Computed values

Formula	Case	Theory	Remark	Result
aqueous oxidation of the Si-H bond of SiH-H on an edge of a ten-atom cage cut from silicon and capped with H, as on a (100) face (a cluster model of silicon) by H2SO5	3 further explicit waters, etchant at 1 mol/L, its parts already together, one-step oxidation	ωB97M-V/C-PCM//B3LYP-D4	this method missed its lab check; probably too high, as this functional overestimates saddles with a long O-O bond	Gibbs energy of the transition state relative to the separated reactants (Si-O forms, H-O forms, Si-H breaks, O-O breaks and H transfer, 25 °C) 152.1 kJ/mol
Si–Si bond cleavage in the silicon cluster model SiH3-SiH3 by HF in water	1 further explicit water, etchant at 1 mol/L, direct path with no adduct	LC-ωPBE-D3(BJ)/SMD//B3LYP-D4	this method missed its lab check; a structure keeps a stray imaginary mode	Gibbs energy of the transition state relative to the separated reactants (Si-F forms, Si-Si breaks and 2 H transfers, 25 °C) 157.1 kJ/mol